{"formula": "CaBr4", "sg": "No. 2", "xc": "r2SCAN+rVV10", "E_above_hull [meV/atom]": 16, "E_coh [eV atom⁻¹]": 2.99, "crystallographic density D_x [g/cm^3]": 3.91}
{"formula": "C12H14BrNO2", "sg": "No. 4", "xc": "r2SCAN+rVV10", "volume per atom [Å^3/atom]": 9.4}
{"formula": "AuPd2Hf", "sg": "No. 123", "xc": "r2SCAN", "volume-normalized absorption cross section of a small nanosphere in water (400–700 nm) [μm²/μm³]": 12, "volume-normalized absorption cross section of a small nanosphere in water (700–1350 nm) [μm²/μm³]": 6.5}
{"formula": "IrCuGa4", "sg": "I41/amd", "xc": "r2SCAN", "ω_p [eV]": 6.15, "r.m.s. Fermi speed [×10⁵ m/s]": 8.23, "ρ_0 × λ [×10⁻¹⁶ Ω m²]": 11.1, "minimum plasma energy ħω_p [eV]": 5.81, "maximum plasma frequency [eV]": 6.32, "product of bulk resistivity and mean free path (ρ_0λ) along the optimal axis [×10⁻¹⁶ Ω m²]": 10.4}
{"formula": "Ga2RuMg8", "sg": "No. 12", "xc": "r2SCAN", "real part ε_1 of the complex permittivity for 633 nm light": -5.4, "dielectric loss factor ε″ at 633 nm wavelength": 27}
{"formula": "Tl3AsPo3", "sg": "No. 160", "xc": "r2SCAN+rVV10", "average Bader volume of Tl [Å3]": 33.1, "average Bader volume of As [Å3]": 26.0, "average Bader volume of Po [Å3]": 39.6}
{"formula": "Al12Ni6Ca", "sg": "No. 166", "xc": "r2SCAN", "volume per atom [Å^3/atom]": 15.0}
{"formula": "CoTi4Ge", "sg": "No. 124", "xc": "r2SCAN", "mean Bader charge on titanium atoms [e]": 0.90, "mean Bader charge on cobalt atoms [e]": -2.00, "mean Bader charge on germanium atoms [e]": -1.59}
{"formula": "Cd2RuH6", "sg": "No. 225", "xc": "r2SCAN", "volume per atom [Å^3/atom]": 9.0}
{"formula": "TiF4", "sg": "P21/c", "xc": "r2SCAN+rVV10", "hole density-of-states effective mass [m_0]": 21, "effective DOS N_v (T = 300 K) [cm^-3]": 2.5e+21, "E(VB) − E(VB−1) [eV]": 0.00}
{"formula": "SnAg2LaSe4", "sg": "No. 10", "xc": "r2SCAN+rVV10", "real part ε_1 of the complex permittivity for 633 nm light": 6.5, "dielectric loss factor ε″ at 633 nm wavelength": 6.6}
{"formula": "AgCaSi2", "sg": "No. 62", "xc": "r2SCAN", "λ at the reflectance dip [nm]": 510, "reflectance R(λ_dip) [%]": 39}